First-principles data

1. SnZrMoSe6 in No. 156: DFT-LDA density of states within about 0.2 eV of the Fermi level 0.282 states/eV per atom